First-principles data

Mg4Co3IrSn4 [I-42m, #121] was studied in PBEsol, where its magnetization M equals 0.04 μB per atom.
Within r2SCAN+rVV10, the (110) Sc5MnCu4 surface [P4/mmm, #123] (film 4.5 angstroms in thickness) (remark: doubtful) is found to have a magnetization M of 0.28 μB per atom.